Computed values

Crystal	Space group	Case	Theory	Result
hexagonal SrAuBi intermetallic	#186	(11-20)-oriented surface, slab thickness = 4.8 Å	HSEsol+SOC	ionization potential 3.84 eV
hexagonal Be₂Hf intermetallic	#191	(11-20)-oriented surface, slab thickness = 3.8 Å	DFT (r2SCAN)	workfunction 4.24 eV
trigonal lead mercury selenide (PbHgSe₂)	#156	-	hybrid DFT (HSE06)	a-axis length 4.345 Å; unit cell dimension c 7.370 Å; crystallographic density D_x 7.796 g/cc; mean distance to the closest neighbouring atom 2.729 Å; average nearest-neighbor distance around Se (CN = 3) 2.764 Å
RuRh4Pt7	P-3m1	-	optB86b-vdW	electronic DOS in a window of about ±0.4 eV centered on the Fermi energy 1.545 states/eV per atom
CaIr2RhAl4	R-3m	(10-10) surface, 4.9 Å film	DFT (PBEsol)	electronic DOS in a window of about ±0.2 eV centered on the Fermi energy 0.514 states/eV per atom
monoclinic FeIr₂ intermetallic	#15	neutral C in an interstitial position, supercell size: 48 atoms	DFT (r2SCAN)	maximum displacement of a host atom from its unrelaxed position 0.124 Å
tetragonal ScZr₄Cu intermetallic	#123	-	DFT (r2SCAN)	electronic DOS in a window of about ±0.2 eV centered on the Fermi energy 1.155 states/eV per atom
orthorhombic yttrium tungsten oxide (YWO₄)	#65	(010)-oriented surface, slab thickness = 3.4 Å	DFT (PBEsol)	surface energy 1.01 J/m²